We ran DFT (LDA) on wurtzite GaN co-doped with Li (4.17% of cation sites) and Si (8.33% of cation sites) (no applied stress, one SQS realization with cell contents Ga$_{42}$Si$_4$Li$_2$N$_{48}$, uniformly poled (one domain)) (remark: not checked against measurements) and found that its piezoelectric coefficient e$_{33}$ is 0.83 C m⁻², its piezoelectric coefficient e$_{31}$ is -0.45 C m⁻², its piezoelectric coefficient e$_{15}$ is -0.32 C m⁻² and its e$_{31}$,f is -0.65 C m⁻².
When wurtzite AlN co-doped with Zn (4.17% of cation sites) and Ta (2.08% of cation sites) (no applied stress, one SQS realization with cell contents Al$_{45}$Zn$_2$TaN$_{48}$, uniformly poled (one domain)) is calculated with DFT (LDA) (remark: not checked against measurements), the piezoelectric coefficient e$_{33}$ is 1.70 C m⁻², the piezoelectric coefficient e$_{31}$ is -0.66 C m⁻², the piezoelectric coefficient e$_{15}$ is -0.36 C m⁻² and the e$_{31}$,f is -1.22 C m⁻².
When wurtzite AlN with Ga on 16.7% of the cation sites and Lu on 16.7% of the cation sites (stress-free, one quasi-random Al32Ga8Lu8N48 cell, single domain) is calculated with DFT-r2SCAN (remark: not checked against measurements), the piezoelectric coefficient e$_{33}$ is 1.63 C m⁻², the piezoelectric coefficient e$_{31}$ is -0.59 C m⁻², the piezoelectric coefficient e$_{15}$ is -0.30 C m⁻² and the e$_{31}$,f is -1.24 C m⁻².
When layer-ordered wurtzite AlN with B on 8.33% of cation sites, filling one basal plane after the next adjacent one (single-domain configuration, supercell of Al$_{44}$B$_4$N$_{48}$, σ$_{ij}$ = 0 for all components) is calculated with r²SCAN+rVV10 (remark: not checked against measurements), the piezoelectric coefficient e$_{33}$ is 1.51 C m⁻², the piezoelectric coefficient e$_{31}$ is -0.53 C m⁻², the piezoelectric coefficient e$_{15}$ is -0.24 C m⁻² and the e$_{31}$,f is -0.95 C m⁻².
We ran DFT-PBEsol on polar orthorhombic (Pca21) ZrO2 with Ta on 3.12% of the cation sites and N on 1.56% of the anion sites (stress-free, one quasi-random Zr31TaO63N cell, single domain, axis 1 the long one and 3 along the polarization as counted from fluorite) (remark: not checked against measurements) and found that its piezoelectric coefficient e$_{33}$ is -1.51 C m⁻², its piezoelectric coefficient e$_{31}$ is -1.67 C m⁻², its piezoelectric coefficient e$_{32}$ is -1.83 C m⁻², its piezoelectric coefficient e$_{15}$ is -0.29 C m⁻² and its piezoelectric coefficient e$_{24}$ is 0.80 C m⁻².
We ran r²SCAN+rVV10 on wurtzite AlN co-doped with Mg (8.33% of cation sites) and Si (8.33% of cation sites) ((0001) film, biaxial strain ε = +1%, one Al$_{40}$Mg$_4$Si$_4$N$_{48}$ quasirandom cell, no domain walls) (remark: not checked against measurements) and found that its piezoelectric coefficient e$_{33}$ is 1.69 C m⁻², its piezoelectric coefficient e$_{31}$ is -0.53 C m⁻², its piezoelectric coefficient e$_{15}$ is -0.25 C m⁻² and its e$_{31}$,f is -1.06 C m⁻².
When wurtzite AlN co-doped with Ca (33.3% of cation sites) and Ta (16.7% of cation sites) (no applied stress, one SQS realization with cell contents Al$_{24}$Ca$_{16}$Ta$_8$N$_{48}$, uniformly poled (one domain)) is calculated with r²SCAN+rVV10 (remark: not checked against measurements; functionals disagree widely), the piezoelectric coefficient e$_{33}$ is 2.10 C m⁻².
When wurtzite-type AlN with indium substituted on 16.7% of the cation sites ((0001) film, biaxial strain ε = +2%, one Al$_{40}$In$_8$N$_{48}$ quasirandom cell, no domain walls) is calculated with DFT-r2SCAN (remark: not checked against measurements), the piezoelectric coefficient e$_{33}$ is 1.69 C m⁻², the piezoelectric coefficient e$_{31}$ is -0.45 C m⁻², the piezoelectric coefficient e$_{15}$ is -0.21 C m⁻² and the e$_{31}$,f is -1.00 C m⁻².
When wurtzite-type Al$_{0.67}$Sc$_{0.33}$N with boron substituted on 16.7% of the cation sites ((0001) film, biaxial strain ε = -2%, one Al$_{24}$Sc$_{16}$B$_8$N$_{48}$ quasirandom cell, no domain walls) is calculated with DFT (LDA) (remark: not checked against measurements), the piezoelectric coefficient e$_{33}$ is 2.13 C m⁻², the piezoelectric coefficient e$_{31}$ is -0.83 C m⁻², the piezoelectric coefficient e$_{15}$ is -0.35 C m⁻² and the e$_{31}$,f is -2.10 C m⁻².
We ran DFT (LDA) on polar orthorhombic (Pca21) ZrO2 with Y on 6.25% of the cation sites and compensating vacancies on 1.56% of the O sites ((001) film at +1% biaxial strain, one quasi-random Zr30Y2O63 cell, single domain, axis 1 the long one and 3 along the polarization as counted from fluorite) (remark: not checked against measurements) and found that its piezoelectric coefficient e$_{33}$ is -1.87 C m⁻², its piezoelectric coefficient e$_{31}$ is -1.20 C m⁻², its piezoelectric coefficient e$_{32}$ is -1.62 C m⁻², its piezoelectric coefficient e$_{15}$ is -0.21 C m⁻² and its piezoelectric coefficient e$_{24}$ is 0.69 C m⁻².
When Ba-substituted polar orthorhombic HfO$_2$ with Ba on 6.25% of cation sites and 3.12% of the O sites vacant to compensate it ((001) thin film under 0% epitaxial strain, equal biaxial, one Hf$_{30}$Ba$_2$O$_{62}$ SQS supercell, single-domain, Cartesian 1 along the longest lattice vector of the polar cell, 3 along +P with fluorite as the zero of polarization) is calculated with DFT (LDA) (remark: not checked against measurements), the piezoelectric coefficient e$_{33}$ is -1.61 C m⁻², the piezoelectric coefficient e$_{31}$ is -1.26 C m⁻², the piezoelectric coefficient e$_{32}$ is -1.72 C m⁻², the piezoelectric coefficient e$_{15}$ is -0.20 C m⁻² and the piezoelectric coefficient e$_{24}$ is 0.50 C m⁻².
We ran DFT-HSE06 on Hf$_{0.5}$Zr$_{0.5}$O$_2$ (polar orthorhombic, No. 29) doped with Al and W on 6.25% and 3.12% of the cation sites respectively (stress-free, one Zr$_{15}$Hf$_{14}$Al$_2$WO$_{64}$ SQS, monodomain, 1 = long axis, 3 = polarization direction with fluorite as the nonpolar reference) (remark: not checked against measurements) and found that its piezoelectric coefficient e$_{33}$ is -2.04 C m⁻², its piezoelectric coefficient e$_{31}$ is -3.23 C m⁻², its piezoelectric coefficient e$_{32}$ is -1.87 C m⁻², its piezoelectric coefficient e$_{15}$ is -0.61 C m⁻² and its piezoelectric coefficient e$_{24}$ is 0.63 C m⁻².
We ran DFT-r2SCAN on wurtzite ZnO with Ca on 8.33% of the cation sites ((0001) film at 0% biaxial strain, one quasi-random Zn44Ca4O48 cell, single domain) (remark: not checked against measurements) and found that its piezoelectric coefficient e$_{33}$ is 1.43 C m⁻², its piezoelectric coefficient e$_{31}$ is -0.63 C m⁻², its piezoelectric coefficient e$_{15}$ is -0.47 C m⁻² and its e$_{31}$,f is -1.48 C m⁻².
When wurtzite AlN in which Ca replaces 6.25% of the cations and 2.08% of the N sites are left vacant for charge compensation (no applied stress, one SQS realization with cell contents Al$_{45}$Ca$_3$N$_{47}$, uniformly poled (one domain)) is calculated with DFT-HSE06 (remark: not checked against measurements), the piezoelectric coefficient e$_{33}$ is 2.25 C m⁻², the piezoelectric coefficient e$_{31}$ is -0.30 C m⁻², the piezoelectric coefficient e$_{15}$ is -0.33 C m⁻² and the e$_{31}$,f is -1.00 C m⁻².
When wurtzite GaN with Mg on 8.33% of the cation sites and Ta on 4.17% of the cation sites (stress-free, one quasi-random Ga42Mg4Ta2N48 cell, single domain) is calculated with DFT (LDA) (remark: not checked against measurements), the piezoelectric coefficient e$_{33}$ is 0.97 C m⁻², the piezoelectric coefficient e$_{31}$ is -0.46 C m⁻², the piezoelectric coefficient e$_{15}$ is -0.31 C m⁻² and the e$_{31}$,f is -0.74 C m⁻².
We ran DFT-PBEsol on polar orthorhombic (Pca21) HfO2 ((101) film at +2% biaxial strain, single domain, axis 1 the long one and 3 along the polarization as counted from fluorite) (remark: not checked against measurements) and found that its piezoelectric coefficient e$_{33}$ is -1.40 C m⁻², its piezoelectric coefficient e$_{31}$ is -2.24 C m⁻², its piezoelectric coefficient e$_{32}$ is -1.46 C m⁻², its piezoelectric coefficient e$_{15}$ is -0.34 C m⁻² and its piezoelectric coefficient e$_{24}$ is 0.71 C m⁻².
We ran DFT-r2SCAN on wurtzite ZnO co-doped with Li (4.17% of cation sites) and B (4.17% of cation sites) (no applied stress, one SQS realization with cell contents Zn$_{44}$Li$_2$B$_2$O$_{48}$, uniformly poled (one domain)) (remark: not checked against measurements) and found that its piezoelectric coefficient e$_{33}$ is 1.21 C m⁻², its piezoelectric coefficient e$_{31}$ is -0.61 C m⁻², its piezoelectric coefficient e$_{15}$ is -0.48 C m⁻² and its e$_{31}$,f is -1.19 C m⁻².
We ran DFT-r2SCAN on wurtzite GaN co-doped with Zn (6.25% of cation sites) and W (2.08% of cation sites) (no applied stress, one SQS realization with cell contents Ga$_{44}$Zn$_3$WN$_{48}$, uniformly poled (one domain)) (remark: not checked against measurements) and found that its piezoelectric coefficient e$_{33}$ is 0.70 C m⁻², its piezoelectric coefficient e$_{31}$ is -0.41 C m⁻², its piezoelectric coefficient e$_{15}$ is -0.26 C m⁻² and its e$_{31}$,f is -0.59 C m⁻².
We ran r²SCAN+rVV10 on Ca-substituted polar orthorhombic HfO$_2$ with Ca on 6.25% of cation sites and 3.12% of the O sites vacant to compensate it ((001) thin film under +2% epitaxial strain, equal biaxial, one Hf$_{30}$Ca$_2$O$_{62}$ SQS supercell, single-domain, Cartesian 1 along the longest lattice vector of the polar cell, 3 along +P with fluorite as the zero of polarization) (remark: not checked against measurements) and found that its piezoelectric coefficient e$_{33}$ is -1.80 C m⁻², its piezoelectric coefficient e$_{31}$ is -2.53 C m⁻², its piezoelectric coefficient e$_{32}$ is -1.79 C m⁻², its piezoelectric coefficient e$_{15}$ is -0.54 C m⁻² and its piezoelectric coefficient e$_{24}$ is 0.33 C m⁻².
We ran r²SCAN+rVV10 on wurtzite-type Al$_{0.67}$Sc$_{0.33}$N with boron substituted on 8.33% of the cation sites ((0001) film, biaxial strain ε = +2%, one Al$_{28}$Sc$_{16}$B$_4$N$_{48}$ quasirandom cell, no domain walls) (remark: not checked against measurements) and found that its piezoelectric coefficient e$_{33}$ is 2.99 C m⁻², its piezoelectric coefficient e$_{31}$ is -0.70 C m⁻², its piezoelectric coefficient e$_{15}$ is -0.13 C m⁻² and its e$_{31}$,f is -2.94 C m⁻².
When wurtzite AlN with Zn on 16.7% of the cation sites and Zr on 16.7% of the cation sites ((0001) film at +2% biaxial strain, one quasi-random Al32Zn8Zr8N48 cell, single domain) is calculated with DFT-PBEsol (remark: not checked against measurements), the piezoelectric coefficient e$_{33}$ is 2.85 C m⁻², the piezoelectric coefficient e$_{31}$ is -0.59 C m⁻², the piezoelectric coefficient e$_{15}$ is -0.20 C m⁻² and the e$_{31}$,f is -2.24 C m⁻².
We ran r²SCAN+rVV10 on ZrO$_2$ (polar orthorhombic, No. 29) doped with Gd and Ta on 6.25% and 6.25% of the cation sites respectively (stress-free, one Zr$_{28}$Gd$_2$Ta$_2$O$_{64}$ SQS, monodomain, 1 = long axis, 3 = polarization direction with fluorite as the nonpolar reference) (remark: not checked against measurements) and found that its piezoelectric coefficient e$_{33}$ is -1.76 C m⁻², its piezoelectric coefficient e$_{31}$ is -1.79 C m⁻², its piezoelectric coefficient e$_{32}$ is -1.91 C m⁻², its piezoelectric coefficient e$_{15}$ is -0.25 C m⁻² and its piezoelectric coefficient e$_{24}$ is 0.77 C m⁻².
We ran r²SCAN+rVV10 on wurtzite AlN co-doped with Ca (16.7% of cation sites) and Hf (16.7% of cation sites) ((0001) film, biaxial strain ε = +1%, one Al$_{32}$Ca$_8$Hf$_8$N$_{48}$ quasirandom cell, no domain walls) (remark: not checked against measurements) and found that its piezoelectric coefficient e$_{33}$ is 1.97 C m⁻², its piezoelectric coefficient e$_{31}$ is -0.64 C m⁻², its piezoelectric coefficient e$_{15}$ is -0.25 C m⁻² and its e$_{31}$,f is -1.72 C m⁻².
When polar orthorhombic (Pca21) HfO2 with Al on 6.25% of the cation sites and F on 3.12% of the anion sites (stress-free, one quasi-random Hf30Al2O62F2 cell, single domain, axis 1 the long one and 3 along the polarization as counted from fluorite) is calculated with DFT (LDA) (remark: not checked against measurements), the piezoelectric coefficient e$_{33}$ is -1.66 C m⁻², the piezoelectric coefficient e$_{31}$ is -1.83 C m⁻², the piezoelectric coefficient e$_{32}$ is -1.34 C m⁻², the piezoelectric coefficient e$_{15}$ is -0.70 C m⁻² and the piezoelectric coefficient e$_{24}$ is 0.58 C m⁻².
We ran r²SCAN+rVV10 on wurtzite AlN with 33.3% Sc on the cation sublattice, the Sc atoms occupying only every other basal plane (single-domain configuration, supercell of Al$_{32}$Sc$_{16}$N$_{48}$, σ$_{ij}$ = 0 for all components) and found that its piezoelectric coefficient e$_{33}$ is 1.95 C m⁻², its piezoelectric coefficient e$_{31}$ is -0.62 C m⁻², its piezoelectric coefficient e$_{15}$ is -0.30 C m⁻² and its e$_{31}$,f is -1.70 C m⁻².
When wurtzite GaN with Zn on 4.17% of the cation sites and Nb on 2.08% of the cation sites (stress-free, one quasi-random Ga45Zn2NbN48 cell, single domain) is calculated with DFT-r2SCAN (remark: not checked against measurements), the piezoelectric coefficient e$_{33}$ is 0.75 C m⁻², the piezoelectric coefficient e$_{31}$ is -0.40 C m⁻², the piezoelectric coefficient e$_{15}$ is -0.27 C m⁻² and the e$_{31}$,f is -0.59 C m⁻².
When wurtzite-type ZnO with beryllium substituted on 25% of the cation sites ((0001) film, biaxial strain ε = -3%, one Zn$_{36}$Be$_{12}$O$_{48}$ quasirandom cell, no domain walls) is calculated with DFT-r2SCAN (remark: not checked against measurements; functionals disagree widely), the piezoelectric coefficient e$_{33}$ is 0.49 C m⁻².
When orthorhombic Pca2_1 Hf$_{0.5}$Zr$_{0.5}$O$_2$ doped with Si on 6.25% of the cation sites, with uncompensated vacancies on 3.12% of the O sites (stress-free, one Hf$_{15}$Zr$_{15}$Si$_2$O$_{62}$ SQS, monodomain, 1 = long axis, 3 = polarization direction with fluorite as the nonpolar reference) is calculated with DFT-HSE06 (remark: not checked against measurements; the polar phase is strongly distorted; functionals disagree widely), the piezoelectric coefficient e$_{33}$ is -2.04 C m⁻².
We ran DFT-PBEsol on Mg-substituted polar orthorhombic ZrO$_2$ with Mg on 6.25% of cation sites and 3.12% of the O sites vacant to compensate it ((001) thin film under 0% epitaxial strain, equal biaxial, one Zr$_{30}$Mg$_2$O$_{62}$ SQS supercell, single-domain, Cartesian 1 along the longest lattice vector of the polar cell, 3 along +P with fluorite as the zero of polarization) (remark: not checked against measurements) and found that its piezoelectric coefficient e$_{33}$ is -0.38 C m⁻², its piezoelectric coefficient e$_{31}$ is 1.03 C m⁻², its piezoelectric coefficient e$_{32}$ is -1.31 C m⁻², its piezoelectric coefficient e$_{15}$ is 0.13 C m⁻² and its piezoelectric coefficient e$_{24}$ is 1.08 C m⁻².
When non-centrosymmetric orthorhombic HfO$_2$ (Pca2_1) with a cation-site Y fraction of 12.5%, a compensating O-site vacancy fraction of 3.12% and the dopants filling neighbouring cation sheets one at a time perpendicular to the a direction (zero stress, Hf$_{28}$Y$_4$O$_{62}$ supercell, single domain, axis 1 ∥ long axis, axis 3 ∥ P (fluorite reference)) is calculated with DFT-PBEsol (remark: not checked against measurements), the piezoelectric coefficient e$_{33}$ is -1.08 C m⁻², the piezoelectric coefficient e$_{31}$ is -0.59 C m⁻², the piezoelectric coefficient e$_{32}$ is -1.20 C m⁻², the piezoelectric coefficient e$_{15}$ is -0.04 C m⁻² and the piezoelectric coefficient e$_{24}$ is 0.77 C m⁻².
We ran r²SCAN+rVV10 on Mg-substituted polar orthorhombic Hf$_{0.5}$Zr$_{0.5}$O$_2$ with Mg on 6.25% of cation sites and 3.12% of the O sites vacant to compensate it ((111) thin film under +2% epitaxial strain, equal biaxial, one Hf$_{15}$Zr$_{15}$Mg$_2$O$_{62}$ SQS supercell, single-domain, Cartesian 1 along the longest lattice vector of the polar cell, 3 along +P with fluorite as the zero of polarization) (remark: not checked against measurements) and found that its piezoelectric coefficient e$_{33}$ is -0.68 C m⁻², its piezoelectric coefficient e$_{31}$ is -1.00 C m⁻², its piezoelectric coefficient e$_{32}$ is -1.29 C m⁻², its piezoelectric coefficient e$_{15}$ is 0.02 C m⁻² and its piezoelectric coefficient e$_{24}$ is 0.76 C m⁻².
When Nd-substituted polar orthorhombic HfO$_2$ with Nd on 6.25% of cation sites and 1.56% of the O sites vacant to compensate it (stress-free, one Hf$_{30}$Nd$_2$O$_{63}$ SQS, monodomain, 1 = long axis, 3 = polarization direction with fluorite as the nonpolar reference) is calculated with DFT-HSE06 (remark: not checked against measurements), the piezoelectric coefficient e$_{33}$ is -1.37 C m⁻², the piezoelectric coefficient e$_{31}$ is -1.84 C m⁻², the piezoelectric coefficient e$_{32}$ is -1.46 C m⁻², the piezoelectric coefficient e$_{15}$ is -0.35 C m⁻² and the piezoelectric coefficient e$_{24}$ is 0.49 C m⁻².